Calculated properties

compound, space group, case, theory, remark, result
hexagonal Ba₅Nb₃O₁₃, P6₃/m, -, "PBEsol, of the electrons alone, at long wavelengths", -, refractive index (RI) 1.906; optical birefringence 0.034
orthorhombic germanium(II) sulfide, Cmcm, -, r²SCAN+rVV10, -, total magnetic moment per atom 0.00 Bohr magnetons per atom
VCoAs, Pnma, -, DFT (PBEsol), -, maximum on-site magnetic moment 0.75 Bohr magnetons; saturation magnetisation μ_0M_s 0.00 T; spin polarization ratio at the Fermi energy (absolute value) 0.00 %; FM stabilisation energy against the most favourable competing order -5 meV per magnetic atom
Ni2TiO4, Cmmm, -, r2SCAN meta-GGA, -, atomic volume 10.3 Å³/atom
D03 Ta₃W, Fm-3m, -, r2SCAN meta-GGA, -, bulk elastic modulus 229 GPa
tetragonal GaCrTeO₆, P4₂nm, temperature: 300, Boltzmann equation in PBEsol, without scattering by spins, "mean κL at 300 K (BTE, PBEsol) 21.19 W/(m K); phonon thermal conductivity κph in the direction where it is lowest, from the Boltzmann equation with the PBEsol functional at 300 K 20.02 W/(m K); lattice thermal conductivity anisotropy κ_max/κ_min at 300 K (PBEsol, BTE) 1.18"
(11-22)-oriented hexagonal Ta₂Cr₃Si surface, P6₃/mmc, without spin polarization, r2SCAN meta-GGA, -, E_surf 3.31 J/m²
monoclinic KAlTi₃O₈, Cm, -, r2SCAN meta-GGA, -, formation energy from the elements -3.19 eV per atom